DFT results

Formula, Case, Functional, Remark, Result
bare (0001)-oriented ruthenium surface, "C atom (in C4CrO4; bonded to O and Cr, and to 2 Ru of the surface) of reacted Cr(CO)6 (split into C4CrO4 (on Ru) and 2 × CO (on Ru)), coverage = 0.99/nm2", PBEsol ΔSCF on r²SCAN+rVV10 geometries, "its lab check passed, but had no case like this; other products may be lower", C 1s core-level binding energy relative to E_F (calibrated against one experimental peak) 285.05 eV
α-cristobalite SiO2(101) with 4.9 Q³ silanols/nm², "C atom (in C7H11Ru; bonded to H, 2 C and Ru) of the adsorbed product of the step O-H* + Ru(EtCp)(dmpd) → O-Ru(dmpd)* + EtCpH (dmpd = 2,4-dimethylpentadienyl), coverage = 0.61/nm2", r²SCAN ΔSCF on r²SCAN+rVV10 geometries, "its lab check passed, but had no case like this; the product may have lower forms", carbon 1s ionisation energy referred to the adsorbate-free surface's vacuum level after calibration against a single measured line 290.62 eV
Mo(110) slab with a p(2×1) array of O adatoms in threefold-coordinated hollows (½ monolayer), "C atom (bonded to 2 O and C) of intact adsorbed EtCOOH, coverage = 0.89/nm2", RPBE ΔSCF on r²SCAN+rVV10 geometries, "its lab check passed, but had no case like this", C 1s core-level binding energy relative to E_F (calibrated against one experimental peak) 287.32 eV